Q: What does r²SCAN+rVV10 give for a two-dimensional SnSe monolayer with the SnS-type lattice (at +4% biaxial strain, in a form with the cell's two metals shifted opposite ways, on the polar form's lattice) (remark: not checked against measurements)?
A: The energy relative to the polar phase is 91.77 meV per 4-atom cell.

Task: estimate the r²SCAN+rVV10 result for SnS-type monolayer SnS (at -4% biaxial strain, in a form with the cell's two metals shifted opposite ways, on the polar form's lattice) (remark: not checked against measurements).
Answer: energy relative to the polar phase 33.51 meV per 4-atom cell

Q: What does r2SCAN meta-GGA give for a two-dimensional SnTe monolayer with the SnS-type lattice (at +2% strain along the armchair axis with the other axis held, in a form with the cell's two metals shifted opposite ways, on the polar form's lattice) (remark: not checked against measurements)?
A: The energy relative to the polar phase is 67.42 meV per 4-atom cell.

Task: estimate the DFT-LDA result for a two-dimensional GeS monolayer with the SnS-type lattice (at -2% strain along the zigzag axis with the other axis held, in a form with no polar shift, on the polar form's lattice) (remark: not checked against measurements).
Answer: energy relative to the polar phase 82.97 meV per 4-atom cell

Task: estimate the r2SCAN meta-GGA result for an SnS-type monolayer of GeSe (at -1% biaxial strain, in a form with no polar shift, on the polar form's lattice) (remark: not checked against measurements; the gap closes away from the polar form, so it's sensitive to the k-mesh).
Answer: energy relative to the polar phase 682.60 meV per 4-atom cell